DFT results

With PET-MAD-S 1.6 (machine-learned potential), we obtain for trigonal PbSi5C6 [P3m1] (biaxially strained by +1.6% in the (10-10) plane, cell otherwise fixed) an energy relative to the unstrained cell of 8.821 meV/atom and a mean in-plane stress, positive in tension of 7.178 GPa. With PET-OMAD-S (machine-learned potential), we obtain for tetragonal Ti3Pt3Ge2Si [I-4m2] (under biaxial strain of +4.5% in the (001) plane) an energy relative to the unstrained cell of 40.84 meV/atom and a mean in-plane stress, positive in tension of 8.542 GPa. Calculations on monoclinic NaFeO2 [C2/m] (+2% [001] uniaxial strain) with r2SCAN meta-GGA (remark: doubtful) yield an energy relative to the unstrained cell of 2.061 meV/atom and a uniaxial stress, positive in tension of 3.356 GPa. With DFT (PBEsol), we obtain for hexagonal HgS [P6_3mc] (under biaxial strain of +1.5% in the (0001) plane) an energy relative to the unstrained cell of 3.330 meV/atom and a mean in-plane stress, positive in tension of 1.435 GPa. Calculations on Laves phase KBi2 (biaxially strained by +3.6% in the (001) plane, cell otherwise fixed) with DFT (PBEsol) (remark: doubtful: the k-mesh, or the interpolation on it, may be too coarse) yield an energy relative to the unstrained cell of 17.21 meV/atom and a mean in-plane stress, positive in tension of 2.063 GPa. With Tersoff (force field), we obtain for GeSi3 [P3m1] (+2% biaxial strain in the (10-10) plane) an energy relative to the unstrained cell of 9.378 meV/atom and a mean in-plane stress, positive in tension of 3.552 GPa. Calculations on stishovite (SiO2) (-1.2% [110] uniaxial strain) with DFT (PBEsol) yield an energy relative to the unstrained cell of 2.040 meV/atom and a uniaxial stress, positive in tension of -7.090 GPa. Calculations on trigonal ordered In0.5Al0.5N [P3m1] (+3% [0001] uniaxial strain, lateral dimensions fixed) with DFT (PBE) yield an energy relative to the unstrained cell of 10.24 meV/atom and a uniaxial stress, positive in tension of 8.620 GPa.